Calculated properties

compound	space group	system	method	remark	result
Y3Ru2Au	P4/mmm	Li_{Au} defect, 1 in 4	r2SCAN+SOC	-	density of states within about 0.4 eV of the Fermi energy 0.505 states/eV per atom
Hf2ZrTaS8	P2/m	-	LDA	-	density of states within about 0.4 eV of the Fermi energy 0.296 states/eV per atom
Ni2Cu4Al9	P-3m1	Co substituting for Cu (next to 8 Al and 3 Ni), 1 in 12	r2SCAN+rVV10+SOC	-	density of states within about 0.4 eV of the Fermi energy 0.196 states/eV per atom
Ta3RhCo8	P2/m	Sc substituting for Ta (next to 12 Co), 1 in 6	r2SCAN	doubtful: the average over energy may be far from the value at the Fermi level itself, and can even change the other way	density of states within about 0.4 eV of the Fermi energy 0.901 states/eV per atom
La3Bi2S	P-3m1	P_{S} defect, 1 in 4	r2SCAN+SOC	-	density of states within about 0.4 eV of the Fermi energy 0.344 states/eV per atom
Ti2HfIr2CoAlGa	I212121	-	PBEsol	-	density of states within about 0.4 eV of the Fermi energy 0.751 states/eV per atom; formation energy referenced to the P-4m2 phases of Ti2HfIr2CoAl2 and Ti2HfIr2CoGa2 2.800 meV per atom
Ir2Rh	P4/mmm	-	HSE06	-	density of states within about 0.4 eV of the Fermi energy 0.800 states/eV per atom
Ti2C	I41/amd	Ga substituting for Ti, 1 in 16	r2SCAN	-	density of states within about 0.4 eV of the Fermi energy 0.545 states/eV per atom